DFT results

| crystal | space group | case | method | remark | result | experiment |
|---|---|---|---|---|---|---|
| Pd₅InAs | P4/mmm | - | HISS | - | electronic density of states near the Fermi level (within about 0.2 eV) 0.122 states/eV per atom | - |
| PrRuSi | P4/nmm | with the lattice vectors of PrCoSi | PBEsol+DMFT | - | highest long-lived on-site d-electron moment in the paramagnetic (PM) phase 0.089 Bohr magnetons; maximum instantaneous local moment of a d shell 1.451 Bohr magnetons; quasiparticle mass enhancement 1.072 | - |
| ErMnIr₄ | F-43m | - | PBEsol | not the ground state | theoretical band gap 0.00 eV | - |
| Ti2AlC | R-3m | -1.5% biaxial strain in the (11-20) plane | HSE06 | - | theoretical band gap 0.00 eV | unstrained Ti2AlC (MAX phase, P63/mmc): band gap = 0 eV (a metal, no gap) |